Calculated properties

B<sub>2</sub>NSb, isolated sheet
functional: GGA-PBEsol
EA: 4.44 eV

Al<sub>2</sub>SnI<sub>6</sub> (aluminum tin iodide) (R3)
functional: HSE06+D3
theoretical smallest valence-to-conduction band gap at the same k-point: 2.958 eV

Ca<sub>3</sub>Mg<sub>6</sub>Sb<sub>2</sub>PAs<sub>3</sub> (P31m)
functional: GW (G0W0@r2SCAN)
theoretical smallest valence-to-conduction band gap at the same k-point: 2.528 eV

LaPt4Al2 (I4/mmm)
functional: r²SCAN
average DOS within approximately ±0.2 eV of the Fermi level: 0.372 states/eV per atom

TlSe-type In<sub>0.5</sub>Ga<sub>0.5</sub>Se (I4/mcm), [110] axis strained uniaxially by +2.4%
functional: LDA
total energy per atom referenced to zero strain: 1.779 meV atom⁻¹
tension-positive uniaxial stress: 0.965 GPa

Th<sub>4</sub>N<sub>2</sub>Sb<sub>2</sub>SO (C222)
functional: r²SCAN
atomic volume: 22.9 Å³/atom

Ti-Fe compound Ti<sub>2</sub>Fe (I4/mmm), (110) plane strained biaxially by +1%
functional: EAM (force field)
remark: doubtful: it relaxed to a cell whose proportions differ from the given one's by over 8%
atomic volume: 15.3 Å³/atom

Mg2Pd6B (Fm-3m), -1.5% uniaxial strain along [110]
functional: r²SCAN
theoretical VBM–CBM gap: 0.00 eV